We ran LAK on r2SCAN geometries on an O atom (bonded to 2 Ga and 1 Zn at 1.83 to 1.96 Å) in amorphous InGaZnO<sub>4</sub> with a low mass density of 5.24 g cm⁻³ (defect-free, melt-quenched sample 2) (remark: such values missed their lab check; a learned potential made the glass) and found that its oxygen-17 quadrupolar coupling C_Q is -4.20 MHz.